[r2SCAN] orthorhombic Ti6MnRh5 (Cmmm, #65): average Bader charge of Ti = 1.40 e, average Bader charge of Mn = -0.84 e, average Bader charge of Rh = -1.51 e
[r2SCAN] AlAsO4 (Cmcm): average Bader charge of Al = 2.60 e, average Bader charge of As = 2.89 e, average Bader charge of O = -1.37 e
[r2SCAN] monoclinic Y6Ga2S3 (C2/m, #12): average Bader charge of Y = 1.53 e, average Bader charge of Ga = -2.11 e, average Bader charge of S = -1.66 e
[r2SCAN] hexagonal Sm3CoGaS7 (P63, #173): average Bader charge of Sm = 1.98 e, average Bader charge of Co = 0.94 e, average Bader charge of Ga = 1.32 e, average Bader charge of S = -1.17 e
[r2SCAN+U] orthorhombic NaCaMnO4 (Cmcm, #63): average Bader charge of Na = 0.89 e, average Bader charge of Ca = 1.63 e, average Bader charge of Mn = 1.97 e, average Bader charge of O = -1.12 e
[r2SCAN] tetragonal Ag3SbO4 (P4122, #91): average Bader charge of Ag = 0.62 e, average Bader charge of Sb = 2.98 e, average Bader charge of O = -1.21 e
[r2SCAN] orthorhombic Sr5Pt4 (Pnma, #62): average Bader charge of Sr = 1.32 e, average Bader charge of Pt = -1.66 e
[r2SCAN] Hf2GeSb (R3m): average Bader charge of Hf = 1.56 e, average Bader charge of Ge = -1.79 e, average Bader charge of Sb = -1.33 e
[r2SCAN+U] CuZnF4 (C2/c): average Bader charge of Cu = 1.44 e, average Bader charge of Zn = 1.54 e, average Bader charge of F = -0.74 e
[r2SCAN] TiV2Pd (Ama2): average Bader charge of Ti = 1.09 e, average Bader charge of V = 0.44 e, average Bader charge of Pd = -1.97 e
[r2SCAN] orthorhombic Ca5Al (Cmmm, #65): average Bader charge of Ca = 0.60 e, average Bader charge of Al = -3.02 e
[r2SCAN] hexagonal SrPdGa (P-6m2, #187): average Bader charge of Sr = 1.39 e, average Bader charge of Pd = -1.16 e, average Bader charge of Ga = -0.22 e